DFT results

Calculations on the (100) surface of CaTiGeO5 [C2/c] with DFT (r2SCAN) yield a surface energy of 0.77 J/m2. With DFT (r2SCAN), we obtain for SnTl3Zr12(011) [Pmmm] a surface energy of 1.64 J/m2. Calculations on orthorhombic neodymium orthoferrite(121) with r2SCAN+U yield a surface energy of 1.28 J/m2. Calculations on AsMgPSn(001) [Cc] with r2SCAN+rVV10 yield a surface energy of 0.93 J/m2.